{"compound": "amorphous InGaZnO4 quenched at 270 K/ps", "system": "Ga atom (bonded to 5 O; 3.58 Å from the defect) at an O vacancy holding two H (charge +2; as one H on metal and a hydroxyl; the missing O was bonded to 2 In and 2 Zn; nearest metals Zn at 1.7 Å, Zn at 1.9 Å, In at 2.9 Å, In at 3.4 Å and Ga at 3.5 Å)", "method": "r2SCAN meta-GGA", "remark": "not checked against measurements; a learned potential made the glass; includes a lasting rearrangement of the glass; without the cell's charged background, about 0.2 eV higher per unit of positive charge; with the core hole its sign may differ", "initial-state Ga 1s binding-energy shift (relative to its element's mean in the defect-free film) [eV]": -0.25, "initial-state Ga 1s binding-energy shift (relative to the same atom without the defect) [eV]": 0.02}